First-principles data

Within HSE06 hybrid DFT, O-vacancy defect near the interface between Si$_{4}$O$_{5}$N$_{2}$ and Si(001) (z = 4.3 Å into a-Si$_{4}$O$_{5}$N$_{2}$ (z = 0 at interface 1), bonding neighbors: 2 Si) (remark: one site in one model; one charge is only metastable; this method missed its lab check) is found to have a +2/0 CTL referenced to the VBM of amorphous Si$_{4}$O$_{5}$N$_{2}$ of 1.20 eV, a trap level (+2/0) below E$_{C}$ of a-Si$_{4}$O$_{5}$N$_{2}$ of 4.81 eV, a thermodynamic transition level ε(+1/0) relative to the Si valence band maximum of -2.22 eV, a depth of the (+1/0) transition level below the Si conduction band edge of 3.34 eV, a +1/0 CTL referenced to the VBM of amorphous Si$_{4}$O$_{5}$N$_{2}$ of 0.14 eV and a trap level (+1/0) below E$_{C}$ of a-Si$_{4}$O$_{5}$N$_{2}$ of 5.86 eV.